Simulation summary

- the reaction N2H4* → NH2NH* + H* on Ru(10-15) precovered with 1.2 dmbd per nm², 1.69 nm² cell, dmbd: 2,3-dimethylbutadiene: harmonic transition-state theory on r²SCAN+rVV10//rev-vdW-DF2 (remark: the same calculation in rev-vdW-DF2 missed its lab check on clean surfaces' barriers) log10 k_f(200 °C) in s⁻¹ 8.0, log10 k_f(300 °C) in s⁻¹ 8.9, log10 k_f(400 °C) in s⁻¹ 9.6, log10 of the backward rate constant in site⁻¹ s⁻¹ at 300 °C and unit coverages 2.9
- the reaction Cu(dmap)2* → Cu(CH3N(CH3)CH2C(CH3)O)(dmap)* + H* on Al/Cu-terminated θ-CuAl2(101), dmap: 1-dimethylamino-2-propoxide: harmonic transition-state theory on r²SCAN+rVV10//rev-vdW-DF2 (remark: the same calculation in rev-vdW-DF2 missed its lab check on barriers; a bond is so stretched that an adsorbate may be little more than its pieces; the barrier may be far too high, as the path may not begin at the reactant's lowest pose; it probably has a faster way to split) log10 k_f(200 °C) in s⁻¹ -2.7, log10 k_f(300 °C) in s⁻¹ 0.1, log10 k_f(400 °C) in s⁻¹ 2.2, log10 of the backward rate constant in site⁻¹ s⁻¹ at 300 °C and unit coverages 5.9
- reaction TiCp2(NH)* → TiCp(NH)* + (Cp)* on N/Ti-terminated TiN(100): harmonic transition-state theory on RPBE//rev-vdW-DF2 log10 k_f(200 °C) in s⁻¹ 12.0, log10 k_f(300 °C) in s⁻¹ 12.3, log10 k_f(400 °C) in s⁻¹ 12.5, log10 of the backward rate constant in site⁻¹ s⁻¹ at 300 °C and unit coverages 9.7
- Co(CO)3(NO)* → Co(CO)2(NO)* + CO* on CoSi2(111) with Si termination and a CH3 precoverage of 5.4 per nm², 1.12 nm² cell: harmonic transition-state theory on RPBE//rev-vdW-DF2 (remark: the surface itself rearranges; may be too fast, as any rise to the separated fragments isn't counted; the reactant is unbound in this method, so this means little) log10 k_f(200 °C) in s⁻¹ 2.9, log10 k_f(300 °C) in s⁻¹ 4.5, log10 k_f(400 °C) in s⁻¹ 5.6
- the reaction Rh(EtCp)(CO)2* → Rh(CO)2* + (EtCp)* on Rh(111) precovered with 5.7 NH per nm², 1.57 nm² cell: harmonic transition-state theory on optB88-vdW//rev-vdW-DF2 (remark: the same calculation in rev-vdW-DF2 missed its lab check on clean surfaces' barriers; DFT didn't follow the whole path; may be too fast, as any rise to the separated fragments isn't counted) log10 k_f(200 °C) in s⁻¹ -3.2, log10 k_f(300 °C) in s⁻¹ -0.4, log10 k_f(400 °C) in s⁻¹ 1.5, log10(reaction probability per collision from the gas) at 300 °C, site blocking by the layer ignored 0.0
- the reaction Al(CH3CH(CH2)CH3)* → Al* + CH3CH(CH2)CH3* on Al-terminated D023-ZrAl3(110): harmonic transition-state theory on r²SCAN+rVV10//rev-vdW-DF2 (remark: the same calculation in rev-vdW-DF2 missed its lab check on barriers) log10 k_f(200 °C) in s⁻¹ 3.9, log10 k_f(300 °C) in s⁻¹ 5.4, log10 k_f(400 °C) in s⁻¹ 6.5, log10 of the backward rate constant in site⁻¹ s⁻¹ at 300 °C and unit coverages 5.8
- surface step Mo(PF3)6* → Mo(PF3)5* + PF3* on molybdenum/silicon-terminated tetragonal MoSi2(110): harmonic transition-state theory on optB88-vdW//rev-vdW-DF2 (remark: the same calculation in rev-vdW-DF2 missed its lab check on barriers; only an estimate, as no saddle converged) log10 k_f(200 °C) in s⁻¹ 1.3, log10 k_f(300 °C) in s⁻¹ 3.4, log10 k_f(400 °C) in s⁻¹ 4.9, log10 of the backward rate constant in site⁻¹ s⁻¹ at 300 °C and unit coverages -8.6, log10 γ at 300 °C, γ = reaction probability per gas-surface collision -7.7
- reaction Cu(dmap)2* → Cu(dmap)* + dmap* on Al/Cu-terminated η2-CuAl(001) (axes b < c < a), dmap: 1-dimethylamino-2-propoxide: harmonic transition-state theory on rev-vdW-DF2 (remark: this method missed its lab check on barriers; the saddle has no imaginary mode on a rigid slab; it probably has a faster way to split) log10 k_f(200 °C) in s⁻¹ 8.0, log10 k_f(300 °C) in s⁻¹ 9.1, log10 k_f(400 °C) in s⁻¹ 9.9, log10 of the backward rate constant in site⁻¹ s⁻¹ at 300 °C and unit coverages 2.4, log10 γ at 300 °C, γ = reaction probability per gas-surface collision 0.0